Computed values

Task: estimate the VASP (PBE, half hole) result for a surface of HO–Si–Si(O)–Cl dimers strained by +1.5%.
Answer: core-level shift (CLS) of O 1s -0.42 eV